Computed values

According to r2SCAN+rVV10, a surface Ti atom (bonded to 8 Si, and to N of the adsorbate; 0.1 Å above the adsorbate-free surface's top heavy atom; one of 2 alike) beside reacted SiH2(NHtBu)2 (split into C8H21N2Si (on Si and Ti) and H (on Si)) on TiSi$_2$(001) (Strukturbericht C54, clean surface) (adsorption density 0.64 nm⁻²) (remark: the thin slab distorts; the surface is metastable, as it has a lower form; other products may be lower) has a length of the shortest titanium–silicon bond of 2.58 angstrom, a d$_{max}$(Ti–Si) of 3.00 angstrom and a bond length between surface Ti and adsorbate N of 2.39 angstrom.